Simulation summary

formula	space group	system	theory	migration barrier for Na by vacancies along the easiest path [eV]
FeNa$_2$Cl$_4$	Pbam	ion: Na, by: vacancy, directions: 1	r²SCAN+U+rVV10 (on a learned potential's structures, which DFT didn't relax again where its forces were small, with any size correction from that potential's own relaxations)	0.21